Calculated properties

When I substituting for Cl in BaVO3Cl (Pnma) (1 in 8) is calculated with GGA-PBEsol, the calculated width of the largest electronic gap close to E_F is 1.383 eV and the calculated E_LUMO − E_HOMO is 1.383 eV.
When Bi on the Ca site in calcium pyroniobate (Ca₂Nb₂O₇) (C2/m) (sublattice concentration 1/6) is calculated with optB88-vdW, the calculated width of the largest electronic gap close to E_F is 2.826 eV and the calculated E_LUMO − E_HOMO is 0.110 eV. As measured, undoped Ca2Nb2O7 (phase not stated) has a band gap of 4.3 eV (powder).